BiMoO$_4$Cl (No. 12) | r2SCAN | electron effective mass for density of states calculations 2.3 m0 | effective DOS N$_c$ (T = 300 K) 8.5e+19 cm⁻³ | ΔE to next CB 0.33 eV | hole eff. mass 3.5 m0 | DOS effective mass m*$_{DOS}$ (holes) 4.4 m0 | effective density of states in the valence band at room temperature 2.3e+20 cm⁻³
Ti$_5$CoAs$_2$ (No. 140) | r2SCAN | magnetization M 0.22 μB/atom
Mg$_2$CrTaO$_6$ (No. 11) | r2SCAN+U | VB1–VB2 splitting in the spin channel of the VBM 0.20 eV
Ba$_2$ZnHfTe$_5$ (No. 36) | r2SCAN+rVV10 | effective mass of holes in the a direction 0.78 m0 | hole effective mass along the c axis 0.82 m0 | b-axis hole effective mass 1.0 m0
SrIn$_2$Ga (No. 38) | r2SCAN | calculated band gap 0.00 eV
W$_2$PdPt$_8$ (No. 12) | r2SCAN | calculated E$_g$ (with SOC) 0.00 eV
ZrNi12Al3 (P4/mmm) | r2SCAN | magnetic moment at the Zr site -0.04 μ_B
BaOs2O8 (C2/m) | r2SCAN+rVV10 | effective mass of electrons 2.60 m0
Sr2Ag4InGa3 (P-4m2) | r2SCAN | ρλ along the worst axis 40.7 ×10⁻¹⁶ Ω m²
Ba$_4$MnGa$_2$S$_6$F$_4$ (No. 64) | r2SCAN | V$_{zz}$(Ba) 3.42 ×10²¹ V/m² | EFG asymmetry parameter η at the Ba site 0.84 | Ba quadrupolar coupling magnitude 19.5 MHz | highest zero-field quadrupole resonance frequency of the Ba nuclei 10.8 MHz | V$_{zz}$(Mn) 1.18 ×10²¹ V/m² | EFG asymmetry parameter η at the Mn site 0.78
YAg$_2$Sn$_2$ (No. 129) | r2SCAN | perceptual lightness L* 82 | CIE 1976 a* coordinate -2 | b* 5 | chroma C* 5
Hf4MnRu5 (P4/mmm) | r2SCAN | elastic shear modulus 103 GPa | E 263 GPa | Poisson coefficient 0.28 | crystal density 13 g/cm^3 | bulk modulus (K) 201 GPa | universal anisotropy index A^U 0.19
TiTaNb$_3$ (No. 12) | r2SCAN | ρλ along the worst axis 9.38 ×10⁻¹⁶ Ω m²
Na$_2$TlTiCl$_6$ (No. 1) | HSE06 | calculated direct band gap 2.70 eV | calculated E$_g$ (with SOC) 2.65 eV
MgV$_4$O$_{10}$·4H$_2$O (No. 2) | r2SCAN+U | V$_{zz}$(Mg) 0.98 ×10²¹ V/m² | EFG asymmetry parameter η at the Mg site 0.29 | Mg quadrupolar coupling magnitude 4.71 MHz | highest zero-field quadrupole resonance frequency of the Mg nuclei 1.39 MHz
Cs$_2$RbAg$_2$F$_7$ (No. 139) | r2SCAN | Ag 4d partial density of states at the Fermi level per eV per Ag atom 0.71 | F 2p partial density of states at the Fermi level per eV per F atom 0.15
ReCsBrCl3 (Ama2) | HSE06 | calculated direct band gap 1.87 eV | calculated E$_g$ (with SOC) 1.78 eV | calculated E$_g$^dir (with SOC) 1.78 eV
TiW$_3$(PO$_4$)$_6$ (No. 1) | r2SCAN+U | average QTAIM atomic volume of Ti 6.6 Å^3 | average QTAIM atomic volume of W 10.1 Å^3 | average QTAIM atomic volume of P 2.7 Å^3 | average QTAIM atomic volume of O 16.1 Å^3
BaCePd$_2$As$_2$ (No. 164) | HSE06 | calculated band gap 0.00 eV
Ca$_2$Ni$_3$IrGa$_4$ (No. 115) | r2SCAN | interband part of Im ε(ω) at a photon energy of 0.5 eV 107 | interband part of Im ε(ω) at a photon energy of 0.75 eV 56 | interband part of Im ε(ω) at a photon energy of 1 eV 38 | interband part of Im ε(ω) at a photon energy of 1.25 eV 30 | interband part of Im ε(ω) at a photon energy of 1.5 eV 26 | interband part of Im ε(ω) at a photon energy of 2 eV 16
MgAl$_2$TeO$_6$ (No. 15) | r2SCAN | C$_{46}$ 6.7 GPa
Th$_2$CoB$_{10}$ (No. 55) | r2SCAN | B$_0$ 218 GPa
La$_2$Pd$_4$ZnGa$_3$ (No. 115) | r2SCAN | absorption cross section per unit volume of a small sphere in water from 400 to 700 nm 27 μm²/μm³ | absorption cross section per unit volume of a small sphere in water from 700 to 1350 nm 5.4 μm²/μm³
Sr$_5$LaTe$_6$ (No. 12) | r2SCAN+rVV10 | C$_{11}$ 70.8 GPa | C$_{12}$ 20.0 GPa | C$_{13}$ 29.6 GPa | C$_{22}$ 71.3 GPa | C$_{23}$ 29.8 GPa | C$_{33}$ 61.2 GPa